Simulation summary

PBEsol run on MnAg3 in Cmmm (remark: not the ground state) finished: density = 9.722 g/cm³, mean nearest-neighbour (NN) spacing = 2.832 Å, lattice constant a = 5.686 Å, unit-cell edge length b = 7.959 Å, unit-cell parameter c = 2.857 Å, mean Ag-site bond distance (CN = 12) = 2.838 Å
PBE run on Si2GeO6 in C2, +1% uniaxial strain along [010], other dimensions held finished: CBM effective mass = 0.55 mₑ
r²SCAN+D3(BJ) run on InTaSe4 in P-6m2 finished: lattice constant a = 3.538 Å, unit-cell parameter c = 13.23 Å, density = 7.081 g/cm³, mean nearest-neighbour (NN) spacing = 2.671 Å
r2SCAN run on Ru3Ir in P-3m1, -1% biaxial strain in the (11-20) plane finished: lattice constant a = 2.699 Å, unit-cell parameter c = 17.05 Å, density = 15.17 g/cm³, mean nearest-neighbour (NN) spacing = 2.619 Å, shortest Ir nearest-neighbour distance = 2.651 Å, longest center-to-vertex distance in the Ir coordination polyhedron = 2.738 Å
PBE run on CaHfO2 in R3m (remark: doubtful: it includes the strain energy of another functional's geometry) finished: E_f = -2.55 eV atom⁻¹
PBE run on ZrNbO4 in P4/mmm finished: electronic DOS in a window of about ±0.2 eV centered on the Fermi energy = 0.757 states/eV per atom
r2SCAN run on Sb2SeTe2, two-dimensional crystal, -1.5% uniaxial strain along a shortest lattice vector finished: calculated smallest direct gap = 0.958 eV
r2SCAN run on ordered Ga0.5Al0.5N in C2/m finished: volume per atom = 8.8 A^3/atom
PBE run on Nb2Zr2N3 in I4/mmm, +2.4% uniaxial strain along [110] finished: volume per atom = 13.0 A^3/atom
PBEsol run on VNbC2 in R-3m finished: electronic DOS in a window of about ±0.2 eV centered on the Fermi energy = 0.425 states/eV per atom, average electron speed at the Fermi level = 4.925 10⁵ m/s
r²SCAN+rVV10 run on ordered MoS0.5Se0.5Te in P3m1, +2% biaxial strain in the (0001) plane, other dimensions held finished: E_strain = 10.60 meV atom⁻¹, direction-averaged in-plane stress σ_ip (positive for tension) = 3.794 GPa
PBEsol run on LiCrC2O6 in R32 finished: net magnetic moment μ = 0.30 Bohr magnetons per atom
PBEsol run on Ag5CuSn2 in Pm, +2.25% shear strain between [001] and [010] finished: mean nearest-neighbour (NN) spacing = 2.842 Å, shortest Sn nearest-neighbour distance = 2.821 Å, longest center-to-vertex distance in the Sn coordination polyhedron = 3.018 Å
HSEsol run on ordered Sn0.5Ge0.5Se, two-dimensional crystal finished: calculated smallest direct gap = 1.686 eV
PBEsol run on MgAg2In in Fm-3m, on the lattice of MgAg2Cd finished: calculated bandgap = 0.00 eV
LDA run on ZrMoTe4 in P-6m2 finished: electronic DOS in a window of about ±0.2 eV centered on the Fermi energy = 0.378 states/eV per atom